Simulation summary

compound; system; experiment; theory; theoretical Eg [eV]
magnetoplumbite (lead hexaferrite); geometry: r2SCAN+U; band gap 2.3 eV (n-type electrode); r2SCAN with its own U and V; 3.11